DFT results

Calculations on Ga2Al2Te5Se (P1) with PBEsol yield a bulk modulus of 26 GPa.
With PBEsol, we obtain for tetragonal HfSiS₄ (I4₁/amd) a bulk modulus of 94 GPa.
With PBEsol, we obtain for monoclinic Ba₄ZnBi₅ (C2/m) a bulk modulus of 34 GPa.
Calculations on tetragonal CuZnHgBSe₄ (I4̄) with MACE-MPA-0 (machine-learned potential) yield a bulk modulus of 63 GPa.
With PET-OMAD-S (machine-learned potential), we obtain for orthorhombic TiSi₂C₃ (Pmm2) a bulk modulus of 192 GPa.
With MACE-MPA-0 (machine-learned potential), we obtain for monoclinic cadmium metastannate (CdSnO₃) (P2₁/m) a bulk modulus of 96 GPa. Experiment gives CdSnO3 (phase not stated) a bulk modulus of 185 GPa.
With PET-OMat-S (machine-learned potential), we obtain for BaSrCa2Zn (P4/mmm) a bulk modulus of 16 GPa.
Calculations on trigonal TiWVC₃ (P3m1) with PBEsol yield a bulk modulus of 325 GPa.